First-principles data

compound & space group & theory & lowest q = 0 optical phonon frequency ν$_{opt}$ (minus sign if imaginary) [1/cm] \\
\hline
Ba$_2$AuO$_2$F & R-3m, rhombohedral & PET-OMAD-S (machine-learned potential) & 44.44 \\